Calculated properties

| formula | symmetry | system | theory | remark | result |
|---|---|---|---|---|---|
| HCN⁺ formation from gas-phase HCNH (e⁻ + HCNH → HCN⁺ + H + 2e⁻) | - | parent molecule: iminomethyl radical | ωB97M-V//ωB97X-D3(BJ) | not checked against measurements | thermochemical onset at 0 K 14.16 eV |
| gaseous ZrF(NMe2)3 | - | - | PBE0-D3(BJ) | - | dipole moment of the molecule, μ 2.04 D; HOMO energy, E_HOMO -6.12 eV; calculated HOMO–LUMO gap 5.78 eV; zero-point correction 644.7 kJ/mol; molar entropy under standard conditions of pressure, 298 K 553 J/(mol K); harmonic wavenumber of the strongest infrared band 2970 1/cm |
| a free-standing (10-10) film of 6 cation layers cut from wurtzite (P63mc) GaN | - | 2×1 cell, with 1 H2O taken up on each face per 33 Å² cell | r2SCAN+rVV10 | the same calculation in HSE06 missed its lab check; sensitive to the arrangement of H; the k-mesh can miss a band edge | ionization energy (IE) from the bulk VBM to the mean vacuum level of the two faces 4.52 eV |
| m-O2Zr | - | As replacing O, minimum-energy configuration at every charge state | DD-r2SCAN | not checked against measurements | defect relaxation volume in charge state -1 at E_F = E_VBM 5.4 Å3; relaxation volume in charge state -1 with the Fermi level at the conduction band minimum 5.1 Å3; biaxial strain coefficient of the formation energy ((001) plane, tensile strain positive) in charge state -1, Fermi energy at the valence-band maximum -395 meV/%; strain derivative of the defect formation energy under uniaxial tension along [100], charge state -1, Fermi level at the VBM -49 meV/% |
| symmetric [1-10] tilt grain boundary on the (114) plane in beta-tin | - | - | r²SCAN | not checked against measurements | work of separation of the perfect crystal along the grain boundary planes 0.89 J m-2 |
| gas-phase dissociation Re(O)Me⁺ → ReO + CH3⁺ | - | - | ωB97M-V//ωB97X-D3(BJ) | not checked against measurements; a ground state's spin is unsure; lacks the spin-orbit correction | dissociation energy D_0 4.71 eV |
| N substituting for the Si atom at a dangling-bond site (three Si back bonds) near the Al2O3/Si(001) interface | - | interface 1 (Al2O3 on the upper Si(001) face), 0.9 Å into the Si | HSE06 | one site in one model | total spin moment in charge state 0 0.00 Bohr magnetons; closest-neighbor bond length of the N atom, to Si, charge state 0 1.826 Å; intrinsic atomic orbital charge, N atom, q = 0 -0.97 e |
| a-InGaZnO4 obtained at a quenching rate of 3 K ps⁻¹ | - | O atom (neighbours Ga at 1.79 Å (which has 3 O), In at 2.11 Å (5 O), In at 2.29 Å (5 O); 2.33 Å from the defect) at an O vacancy holding one H (charge +1; as H on metal; the missing O was bonded to 2 In, 1 Ga and 1 Zn; nearest metals Ga at 1.6 Å, Zn at 2.0 Å, In at 2.2 Å, In at 2.6 Å and Zn at 3.3 Å) | LAK ΔSCF on r2SCAN geometries | not checked against measurements; a learned potential made the glass; without the cell's charged background, about 0.2 eV higher per unit of positive charge | XPS chemical shift ΔE_b of the O 1s level relative to its mean in the defect-free film -0.02 eV |
| Y4Co3Ga16 | P4/mmm | r2SCAN structure | LAK + Boltzmann transport with a constant mean free path | the same calculation in r2SCAN missed its lab check; so anisotropic that a polycrystal's value can lie far from the mean | weak-field ordinary Hall coefficient at 295 K with the magnetic field along the a axis -19.1 ×10⁻¹⁰ m³/C; ordinary Hall resistivity per unit field ρ_H/B at 295 K for weak B along c (negative for electron-like conduction) 0.181 ×10⁻¹⁰ m³/C; ordinary R_H at 295 K (low-field limit, directional average, negative if electron-like) -12.7 ×10⁻¹⁰ m³/C |
| bare TiN(100) | - | C atom (bonded to H and 2 C; one of 4 alike) of intact adsorbed benzotriazole, coverage 0.86 per nm² | RPBE ΔSCF on r2SCAN+rVV10 geometries | its lab check passed, but had no case like this | C 1s binding energy (referenced to the Fermi level, calibrated to one measured line) 284.49 eV |
| gaseous IrO2(OH) | - | name: hydroxodioxoiridium | PBE0-D3(BJ)//ωB97X-D3(BJ) | not checked against measurements; the double hybrid and the other functionals disagree | vertical IE 10.63 eV; IP_ad 10.22 eV |
| cubic SZn | #216 | coherent twin boundary with (111) as the twin plane, ortho-twin, ε_⊥ = −3%, work term at constant σ_⊥ included | PBEsol on r2SCAN geometries | not checked against measurements | fault energy per unit area 10.5 mJ/m² |